DFT results

With r²SCAN, we obtain for Sc2S3 (Fddd) a calculated Kane energy E$_P$ of the lowest direct interband transition of 0.00 eV.